MgCu2O4 (Fd-3m)
functional: r2SCAN
ρ: 5.01 g/cm^3
cohesive energy: 4.25 eV/atom

H-type lanthanum disilicate (P-1)
functional: r²SCAN0
calculated bandgap energy: 8.03 eV